Q: What does DFT-r2SCAN give for Ca2NiPt3 (space group R-3m)?
A: The atomic volume is 18 Å^3/atom.